## Ba6SnO8 (#225)
SevenNet-0 (machine-learned potential) results
longitudinal wave velocity of the polycrystalline aggregate: 4.568 km/s
transverse elastic wave velocity in the polycrystal: 2.540 km/s
Debye temperature ΘD from the average sound velocity: 303.0 K

## VSn2PtS8 (#164), spins ferromagnetic
DFT-LDA results
maximum local spin moment: 1.037 μB

## TaW6Ru (P4/mmm)
SevenNet-0 (machine-learned potential) results
mean atomic volume: 16 Å³ per atom

## La2Te2HF (#187)
HSE06 hybrid DFT results
electron effective mass: 0.29 m_e

## MgLuPd4In2 (#166)
LDA (VWN) results
density of electronic states g(E) within roughly 0.2 eV on either side of the Fermi level: 0.378 states/eV per atom

## CdZnSSe (R3m), +2.25% shear strain between [1-100] and [0001]
GGA-PBEsol results
electron effective mass: 0.10 m_e

## PuIn2 (Fd-3m)
GGA-PBEsol results
mass per unit volume: 10.69 g cm⁻³
mean NN distance: 3.133 Å
lattice parameter a: 8.380 Å
mean distance between the indium site and the 6 closest atoms: 2.963 Å

## Fe3GeO4 (#121), on the lattice of Cu3GeO4
HSEsol results
maximum local spin moment: 3.314 μB

## FePdAs (P4/nmm)
HSE12s results
net magnetic moment μ: 1.1 μB/atom

## La3Ni2N6 (#139)
HSEsol results
remark: not the ground state; doubtful
computed VBM–CBM gap: 0.0 eV

## CaAg2S2 (#141)
r2SCAN meta-GGA results
E_f: -1.0 eV atom⁻¹

## BaBi2Al2O7 (R32)
HSE06 hybrid DFT results
E_f: -2.3 eV atom⁻¹

## In2SnS5 (P1)
PET-MAD-S 1.6 (machine-learned potential) results
E_f: -0.6 eV atom⁻¹

## RuAu7 (#139)
r2SCAN meta-GGA results
remark: doubtful: it includes the strain energy of another functional's geometry
E_f: 0.2 eV atom⁻¹

## TaNbWMo (#215)
GGA-PBEsol results
E_f: -0.1 eV atom⁻¹

## Cr2AsTe6 (#162)
DFT-LDA results
E_f: -0.1 eV atom⁻¹

## Ti3Rh2NiGa2Al (#38)
GGA-PBEsol results
mean atomic volume: 14 Å³ per atom

## LiNbIrAl (P4/nmm)
GGA-PBEsol results
mean atomic volume: 15 Å³ per atom

## GaNbO4 (#30)
r2SCAN meta-GGA results
compression modulus: 203 GPa

## Na2MnF6 (#162), spins alternating (10-10) planes
GGA-PBEsol results
maximum local spin moment: 2.488 μB
energy difference ΔE with respect to the ferromagnetically initialised state: -0.31 meV per Mn atom

## Pd5Ge (#67)
GGA-PBEsol results
density of electronic states g(E) within roughly 0.4 eV on either side of the Fermi level: 0.807 states/eV per atom

## TiTaNbN3 (P3m1), at 3 GPa
PET-OMat-S (machine-learned potential) results
mean atomic volume: 10 Å³ per atom

## Sm2CrMoO8 (#119)
HSE06 hybrid DFT results
remark: doubtful: the run may have ended in a false, metastable or unconverged electronic or spin state
computed VBM–CBM gap: 0.0 eV

## R-phase BiFeO3, +1.8% shear strain between [0001] and [11-20]
vdW-DF-cx results
net magnetic moment μ: 0.0 μB/atom
lab value: BiFeO3 (perovskite): saturation moment per atom 0.01 μB (in a saturating field, 5 K, weak ferromagnetism of canted antiferromagnet, epitaxial film, SQUID magnetometry)